First-principles data

| compound | symmetry | method | remark | computed Eg [eV] | expt. |
|---|---|---|---|---|---|
| Cu2HgO4 | Pbcm | HSE06 | - | 1.46 | - |
| chalcopyrite AgInSe2 | I-42d | HSE06+D3 | - | 1.00 | band gap = 1.18 eV |
| Rb6Al3H4F11 | P-42m | HSE06 | - | 7.13 | - |
| UB6O12 | R-3 | HSE06 | - | 3.79 | - |
| K3Sr16Sm5SbAsS22 | P1 | HSE06 | 4f levels left out | 1.88 | - |
| Sr2Ag3AsO6 | C2/m | HSE06 | - | 2.25 | - |
| RuTeS | P213 | DD-r²SCANH with spin-orbit coupling | - | 1.00 | - |
| B15AsN16 | C2/m | HSE06+D3 | - | 4.51 | - |
| Cu2CdSiSe2S2 | Pmn21 | HSE06 | - | 1.88 | - |
| Mg18Ti6O23 | Pmmm | HSE06 | - | 1.05 | - |
| Li4HgTeO6 | C2 | G0W0 with spin-orbit coupling | - | 3.50 | - |
| luzonite Ga3AlAs4 | - | HSE06 with spin-orbit coupling | - | 1.63 | Ga0.75Al0.25As (alloy, F-43m): band gap = 1.81 eV (film, 300 K, direct, reflectivity) |